| crystal | symmetry | system | theory | remark | calculated band gap [eV] | experimental value |
|---|---|---|---|---|---|---|
| HgAsSb | P3m1, trigonal | under biaxial strain of +1% in the (0001) plane | mBEEF | - | 0.0 | - |
| K<sub>2</sub>AuCuSe<sub>2</sub> | C2/m, monoclinic | under biaxial strain of +1.5% in the (010) plane | hybrid DFT (HSE06) | - | 2.4 | - |
| La<sub>3</sub>Al<sub>15</sub>Zr<sub>5</sub>O<sub>37</sub> | Cc, monoclinic | - | r²SCAN+D3(BJ) | doubtful: the cell isn't fully relaxed | 4.2 | - |
| KLi<sub>2</sub>LaBr<sub>6</sub> | R3, rhombohedral | - | hybrid DFT (HSE06) | - | 5.7 | - |
| In<sub>4</sub>Al<sub>2</sub>N<sub>5</sub>As | P3m1, trigonal | - | r²SCAN+rVV10 | - | 0.0 | - |
| niobium pentafluoride (NbF<sub>5</sub>) | P4/n, tetragonal | - | DD-PBE0 | - | 9.3 | - |
| In<sub>4</sub>Al<sub>2</sub>P<sub>3</sub>As<sub>3</sub> | P3m1, trigonal | - | LDA (VWN) | - | 0.4 | - |
| CsAu | Pm-3m | at 4 GPa | GW (G0W0@PBE) | - | 1.4 | CsAu (CsCl type, Pm-3m) at ambient pressure: optical gap 2.6 eV (298 K) |